Calculated properties

compound  symmetry  functional  result
tetragonal Cr<sub>3</sub>FeRh<sub>4</sub> intermetallic  I4/mmm, no. 139  r²SCAN  resistivity–mean free path product along the worst axis 16.4 ×10⁻¹⁶ Ω m²
CdZn2Te3  Cc  HSE  calculated minimum direct band gap 2.01 eV; calculated electronic band gap E<sub>g</sub> with SOC included 1.71 eV; calculated smallest same-k valence-to-conduction gap with SOC 1.71 eV
triclinic indium uranium tin bromide (In<sub>2</sub>USnBr<sub>8</sub>)  P-1, no. 2  HSE  calculated electronic band gap 2.0 eV
tetragonal Ca<sub>4</sub>MgAg<sub>5</sub> intermetallic  P4/mmm, no. 123  r²SCAN  electric field gradient (EFG) V<sub>zz</sub> at magnesium nuclei 0.49 ×10²¹ V/m²; EFG asymmetry parameter η at the Mg site 0.00; size of the Mg NMR quadrupolar coupling C<sub>Q</sub> 2.34 MHz; highest NQR transition frequency for Mg 0.703 MHz
triclinic sodium manganese sulfide (NaMn<sub>5</sub>S<sub>8</sub>)  P1, no. 1  r²SCAN  elastic modulus c<sub>45</sub> 0.7 GPa; elastic modulus c<sub>46</sub> 0.5 GPa; elastic modulus c<sub>56</sub> 1.9 GPa
WO(P2O7)  C2/m  r2SCAN+rVV10  elastic modulus c<sub>46</sub> -12.7 GPa
monoclinic TlNBr  P2<sub>1</sub>/c, no. 14  r2SCAN+rVV10  m<sub>h</sub>* along b 0.45 mₑ; effective mass of holes in the c direction 0.67 mₑ; m<sub>h</sub>* (⊥ bc plane) 40 mₑ
rhombohedral La<sub>4</sub>C<sub>2</sub>Se  R-3m, no. 166  r2SCAN+rVV10  electric field gradient (EFG) V<sub>zz</sub> at carbon nuclei 0.25 ×10²¹ V/m²; EFG asymmetry parameter η at the C site 0.00; electric field gradient (EFG) V<sub>zz</sub> at selenium nuclei 3.08 ×10²¹ V/m²; EFG asymmetry parameter η at the Se site 0.00
monoclinic MgMn<sub>2</sub>Si<sub>4</sub>O<sub>12</sub>  C2, no. 5  r2SCAN+U  electron mass parallel to the a-axis 0.80 mₑ; b-axis electron effective mass 1.0 mₑ
tetragonal CaLa<sub>3</sub>Sn<sub>12</sub> intermetallic  P4/mmm, no. 123  r²SCAN  resistivity–mean free path product along the worst axis 12.8 ×10⁻¹⁶ Ω m²
Mg5CuAg4  P4/mmm  r²SCAN  resistivity–mean free path product along the worst axis 10.3 ×10⁻¹⁶ Ω m²
orthorhombic Ta<sub>2</sub>Pd intermetallic  Fmmm, no. 69  r²SCAN  average volume per atom 17 Å3/atom
Ba2MgZrS5  Cmc21  HSE  calculated minimum direct band gap 2.04 eV; calculated electronic band gap E<sub>g</sub> with SOC included 1.95 eV
cubic Cs<sub>2</sub>LiIr(CN)<sub>6</sub>  Fm-3m, no. 225  r²SCAN  electric field gradient (EFG) V<sub>zz</sub> at cesium nuclei 0.00 ×10²¹ V/m²; electric field gradient (EFG) V<sub>zz</sub> at lithium nuclei 0.00 ×10²¹ V/m²; electric field gradient (EFG) V<sub>zz</sub> at iridium nuclei 0.00 ×10²¹ V/m²; electric field gradient (EFG) V<sub>zz</sub> at carbon nuclei -5.23 ×10²¹ V/m²; EFG asymmetry parameter η at the C site 0.00; electric field gradient (EFG) V<sub>zz</sub> at nitrogen nuclei -8.04 ×10²¹ V/m²
rhombohedral YPd<sub>3</sub>Au<sub>3</sub> intermetallic  R-3, no. 148  r²SCAN  average Bader charge of Y 1.81 e; average Bader charge of Pd -0.24 e; average Bader charge of Au -0.36 e
trigonal LiLuTeS  P3m1, no. 156  r2SCAN+rVV10  shortest Li–S distance 2.37 Å; shortest Lu–S distance 2.67 Å; shortest Li–Te distance 2.74 Å